Calculated properties

| Formula | Space group | Case | Method | Remark | Result |
|---|---|---|---|---|---|
| rhombohedral nickel cadmium fluoride (NiCdF₆) | R3̄, No. 148 | +2% uniaxial strain along [0001], other dimensions held | PBEsol | - | theoretical minimum direct band gap 1.317 eV |
| rhombohedral Co-Cu-Al compound Co₃CuAl₃ | R3m, No. 160 | - | HSE06 | - | theoretical E_g 0.00 eV |
| trigonal Lu₂CN₂O₂ | P3̄m1, No. 164 | - | r2SCAN | - | electron band mass 0.62 m₀ |
| tetragonal MgPb₄SSe₄ | I4/m, No. 87 | at 3 GPa | BEEF-vdW | - | theoretical minimum direct band gap 1.113 eV |
| kesterite-type copper zinc germanium selenide | - | - | LDA | doubtful: it includes the strain energy of another functional's geometry | formation enthalpy -0.31 eV/atom |
| orthorhombic titanium hafnium carbide (Ti₃HfC₃) | Cmcm, No. 63 | - | revTPSS | - | DOS within ~0.4 eV of E_F 0.393 states/eV per atom |
| monoclinic FeMnPtPd₂Ni₃ | Pm, No. 6 | at 1.5 GPa | PBEsol | - | longest Fe–neighbour distance in the first coordination sphere 2.716 Å; relative volume change -0.650 % |
| tetragonal Mg-Sc-Ru compound MgSc₂Ru | P4/mmm, No. 123 | - | HSE12s | - | Debye temperature Θ_D from the average sound velocity 401.3 K |
| BaCrS2 | P4/nmm | - | HSE06 | - | maximum local spin moment 3.551 μB |
| monoclinic Fe-Ni-Au compound FeNi₈Au₂ | C2/m, No. 12 | - | MACE-MPA-0 (machine-learned potential) | - | formation enthalpy 0.05 eV/atom |
| Au5Al | P4/mmm | +0.8% biaxial strain in the (001) plane | PBEsol | - | average volume per atom 16.9 Å^3/atom |
| trigonal Ti₃SbO₂ | P3̄m1, No. 164 | - | HSE06 | without LO-TO splitting | top zone-centre optical mode 454 1/cm |
| orthorhombic Li₂MgCl₂Br₂ | Cmmm, No. 65 | - | vdW-DF2 | - | theoretical minimum direct band gap 4.670 eV |
| orthorhombic SrAu₂GeS₂Se₂ | P2₁2₁2, No. 18 | P21212 order with 54% unlike pairs | SevenNet-0 (machine-learned potential) | doubtful: the cells may differ in a second way, such as a distortion that only some of them made, so their differences needn't come from the stated change | ΔE vs. C2 order -4.237 meV/atom |
| rhombohedral Hg₂Zn₅S₄Se₃ | R3m, No. 160 | - | r2SCAN | - | average volume per atom 22.7 Å^3/atom |
| CsRbAgP | P21/m | - | r2SCAN | - | formation enthalpy -0.41 eV/atom |